First-principles data

When a two-dimensional structure of SnHf₄S₁₀ (#12) (layer number N = 1) is calculated with PET-OMAD-S+D3(BJ) (machine-learned potential), the energy of cleavage is 0.60 J/m2. When a two-dimensional structure of Sn₃S₄Se₂ (#12) (layer number N = 1) is calculated with SevenNet-l3i5+D3(BJ) (machine-learned potential), the energy of cleavage is 0.33 J/m2. When a two-dimensional structure of NbZrSe₄ (#10) (layer number N = 1) is calculated with rVV10, the energy of cleavage is 0.46 J/m2. We ran rVV10 on a two-dimensional structure of V₂Se (#129) (layer number N = 1) and found that its energy of cleavage is 0.57 J/m2. We ran r²SCAN+D3(BJ) on a two-dimensional structure of TiZrHf₂S₈ (#6) (2-layer slab) and found that its energy of cleavage is 0.37 J/m2. We ran PET-MAD-S 1.6+D3(BJ) (machine-learned potential) on a sheet of HBiSe2O6 (Cc) (2 layers) and found that its energy of cleavage is 0.37 J/m2. When a two-dimensional structure of AsS₂ (#5) (2-layer slab) is calculated with r²SCAN+D3(BJ), the energy of cleavage is 0.31 J/m2. When a sheet of Hf3TiTe8 (R-3m) (3 layers) is calculated with rVV10, the energy of cleavage is 0.40 J/m2. When a two-dimensional structure of ordered Hf₀.₇₅Ti₀.₂₅Se₂ (#10) (layer number N = 1) is calculated with HSE06+D3, the energy of cleavage is 0.25 J/m2. We ran rVV10 on a two-dimensional structure of TlMoOCl₄ (#5) (2-layer slab) and found that its energy of cleavage is 0.31 J/m2. We ran rVV10 on a sheet of TeSeF (P-1) (2 layers) and found that its energy of cleavage is 0.46 J/m2. We ran rVV10 on a sheet of MnCoO4 (C2/m) (2 layers) (remark: doubtful) and found that its energy of cleavage is 0.48 J/m2.